First-principles data

Within LDA, CeYAl4 (space group F-43m) is found to have a volume of 20 Å³ per atom.